Calculated properties

Compound & Space group & Theory & Result \\
\hline
TaBSe & R-3m & rVV10 & elastic stiffness constant C33 82.56 GPa; elastic stiffness constant C44 19.96 GPa; polycrystalline Poisson's ratio ν (Hill average) 0.243 \\
TaMo₂S₂Se₄ & P3m1, No. 156 & rVV10 & elastic stiffness constant C33 49.84 GPa; elastic stiffness constant C44 12.91 GPa; polycrystalline Poisson's ratio ν (Hill average) 0.251 \\
ordered Sc₀.₅Al₀.₅N & P4/nmm, No. 129 & r2SCAN & elastic stiffness constant C33 439.3 GPa; elastic stiffness constant C44 207.3 GPa; polycrystalline Poisson's ratio ν (Hill average) 0.190; longitudinal wave velocity of the polycrystalline aggregate 10.55 km/s; isotropic aggregate V_S 6.522 km/s; Debye temperature from elastic constants 993.4 K \\
NiPbO₃ & R3̄, No. 148 & HSEsol & elastic stiffness constant C33 8.07 GPa; elastic stiffness constant C44 7.44 GPa; polycrystalline Poisson's ratio ν (Hill average) 0.211; longitudinal wave velocity of the polycrystalline aggregate 2.908 km/s; isotropic aggregate V_S 1.761 km/s; Debye temperature from elastic constants 235.3 K \\
Ni₃Ag₂Bi & P6̄m2, No. 187 & PBEsol & elastic stiffness constant C33 191.3 GPa; elastic stiffness constant C44 30.53 GPa; polycrystalline Poisson's ratio ν (Hill average) 0.355; longitudinal wave velocity of the polycrystalline aggregate 4.129 km/s; isotropic aggregate V_S 1.958 km/s; Debye temperature from elastic constants 257.8 K \\
strontium plumbate & R3̄, No. 148 & PBEsol & elastic stiffness constant C33 127.7 GPa; elastic stiffness constant C44 37.90 GPa; polycrystalline Poisson's ratio ν (Hill average) 0.339; longitudinal wave velocity of the polycrystalline aggregate 4.575 km/s; isotropic aggregate V_S 2.256 km/s; Debye temperature from elastic constants 300.6 K \\
KLiSe & P4/nmm, No. 129 & LDA & elastic stiffness constant C33 49.82 GPa; elastic stiffness constant C44 15.42 GPa; polycrystalline Poisson's ratio ν (Hill average) 0.253; longitudinal wave velocity of the polycrystalline aggregate 4.291 km/s; isotropic aggregate V_S 2.469 km/s; Debye temperature from elastic constants 289.0 K \\
Zr₃Pd₂Zn & P4mm, No. 99 & PBEsol & elastic stiffness constant C33 166.5 GPa; elastic stiffness constant C44 63.87 GPa; direction-averaged Drude plasma frequency 3.337 eV; intraband plasma energy for polarisation parallel to the basal plane 3.763 eV; bare c-axis plasma frequency ω_p,c 2.256 eV; directionally averaged resistivity–mean free path product 14.43 10⁻¹⁶ Ω m² \\
In5Ga2P3Bi4 & R3m & PBEsol & elastic stiffness constant C33 82.35 GPa; elastic stiffness constant C44 14.40 GPa; polycrystalline Poisson's ratio ν (Hill average) 0.349; longitudinal wave velocity of the polycrystalline aggregate 3.171 km/s; isotropic aggregate V_S 1.529 km/s; Debye temperature from elastic constants 163.7 K \\
V₂Ir₃Mg & P4/mmm, No. 123 & PBEsol & elastic stiffness constant C33 285.7 GPa; elastic stiffness constant C44 130.8 GPa; direction-averaged Drude plasma frequency 5.738 eV; intraband plasma energy for polarisation parallel to the basal plane 6.110 eV; bare c-axis plasma frequency ω_p,c 4.908 eV; directionally averaged resistivity–mean free path product 7.500 10⁻¹⁶ Ω m² \\
SrMgIrGa & R3m, No. 160 & PBEsol & elastic stiffness constant C33 45.24 GPa; elastic stiffness constant C44 23.70 GPa; direction-averaged Drude plasma frequency 4.447 eV; intraband plasma energy for polarisation parallel to the basal plane 5.275 eV; bare c-axis plasma frequency ω_p,c 1.917 eV; directionally averaged resistivity–mean free path product 15.69 10⁻¹⁶ Ω m² \\
BaAu₂Si₂ & I4/mmm, No. 139 & optPBE-vdW & elastic stiffness constant C33 119.8 GPa; elastic stiffness constant C44 48.14 GPa; polycrystalline Poisson's ratio ν (Hill average) 0.300; longitudinal wave velocity of the polycrystalline aggregate 3.675 km/s; isotropic aggregate V_S 1.966 km/s; Debye temperature from elastic constants 233.3 K \\